Calculated properties

tetragonal Cd2ZnCaO4 [#111] by PBE => hole mass (harmonic mean over directions) 0.900 m_e, energy of mixing from ZnCd3O4 and Ca3ZnO4 in the P-43m structure -19.17 meV/atom
monoclinic Hg2Cs4TeS3 [#6] by PBEsol (remark: doubtful) => hole mass (harmonic mean over directions) 1.254 m_e